| Formula | Space group | Case | Theory | Remark | Computed E_gap [eV] | observed |
|---|---|---|---|---|---|---|
| HfGeO4 | Cmmm | (010) surface, 6.6 Å film | DFT-r2SCAN | - | 2.69 | - |
| Hf3Mo2Pd | Cmmm, #65 | (010) facet, film 6.9 angstroms in thickness | HISS | - | 0.00 | - |
| AlLa6LuO2 | Pmma, #51 | - | r²SCAN+D3(BJ) | - | 0.00 | - |
| Mo3S4Se4W | Pm, #6 | - | GFN1-xTB (tight binding) | - | 1.39 | - |
| Pb5S2Se4Sn3Te2 | I4/mmm, #139 | - | DFT-HSE06 | doubtful | 0.68 | - |
| Cd2Cl8K2Pd | C2/m, #12 | - | DFT-PBEsol | - | 1.81 | - |
| MnP-type platinum monosilicide | - | (110) facet, film 9.1 angstroms in thickness | GAM | - | 0.00 | bulk PtSi (B31, Pnma): band gap = 0 eV (a metal, no gap) |
| Ba2BiKO5 | Immm, #71 | (010) facet, film 12.9 angstroms in thickness | DFT-HSE06 | - | 2.47 | - |
| AsCa2PSn2 | P4mm, #99 | (110) facet, film 8.9 angstroms in thickness | DFT-HSE06 | - | 0.00 | - |
| Bi2Sb4SeTe8 | C2/m, #12 | - | rVV10 | - | 0.00 | - |
| O12Sc6Te | R-3, #148 | (11-20) facet, film 9.2 angstroms in thickness | N12-SX | - | 4.66 | - |
| Cs2F7Pa | C2/c, #15 | - | DFT-HSE06 | - | 6.51 | - |
| GeSi5 | P21/m | (001) surface, 9.5 Å film, hydrogen-capped | HISS | - | 1.95 | - |
| NbNi2 | I4/mmm, #139 | (001) facet, film 11.7 angstroms in thickness | DFT-HSE06 | - | 0.00 | - |
| Co3In2O8 | C2/m, #12 | (110) facet, film 14.8 angstroms in thickness | DFT-PBEsol | - | 0.00 | - |
| AsGeMgSb | I2_12_12_1, #24 | - | DFT (LDA) | - | 0.21 | - |
| RhPt2Ga2 | P-3m1 | (10-11) surface, 8.8 Å film | DFT-PBEsol | - | 0.00 | - |
| Cl8HfZr3 | Cm, #8 | - | DD-PBE0 | - | 1.29 | - |
| CrV8 | I4/mmm, #139 | (100) facet, film 4.4 angstroms in thickness | DFT-HSE06 | - | 0.00 | - |
| Hg2Se3Zn | P1, #1 | - | rev-vdW-DF2 | - | 0.47 | - |
| Hf5In3 | - | (110) thin film, ~11 Å slab cut parallel to {100} of the cubic parent structure, with Sn occupying the outermost In sites | DFT-HSE06 | - | 0.00 | - |
| dipotassium pentaselenide | C2/m, #12 | (110) facet, film 12.3 angstroms in thickness | DFT-PBEsol | - | 0.95 | - |
| ScZn3Zr | - | (010) thin film, thickness ≈ 13 Å, indices referred to the ordered cell, Mg substituted for the outermost Sc | vdW-DF-cx | - | 0.00 | - |
| dicopper tin trisulfide | Imm2, #44 | (010) facet, film 5.7 angstroms in thickness | HSEsol | - | 1.42 | - |